First-principles data

TiScP2 [R-3m, #166], at 20 GPa by r2SCAN → dilatation ΔV/V -12.08 %
Al3Ga2N5 [R3m, #160], at 6 GPa by r2SCAN → dilatation ΔV/V -2.729 %
TiCoAgCu [P4mm], at 6 GPa by r2SCAN → dilatation ΔV/V -3.735 %
Mg3N2 (trimagnesium dinitride) [R-3c, #167], at 8 GPa by r2SCAN → dilatation ΔV/V -5.593 %
ZnMg5O6 [P-6m2, #187], at 2 GPa by r2SCAN → dilatation ΔV/V -1.339 %
TiSTe [P-6m2, #187], at 4.5 GPa by r2SCAN+D3(BJ) → dilatation ΔV/V -9.079 %
SiGe [R3], at 5 GPa by r2SCAN → dilatation ΔV/V -5.435 %
PtWZr6 [I4/mmm, #139], at 4.5 GPa by r2SCAN → dilatation ΔV/V -3.544 %
Cu2AgSbTe4 [I-42m, #121], at 2 GPa by r2SCAN → dilatation ΔV/V -3.616 %
Ga5N2As3 [R3m], at 3 GPa by r2SCAN → dilatation ΔV/V -3.021 %
In3Al2As5 [R3m], at 2 GPa by HSE06 → dilatation ΔV/V -2.881 %
GaAlN2 [P4/nmm], at 2.5 GPa by r2SCAN → dilatation ΔV/V -0.936 %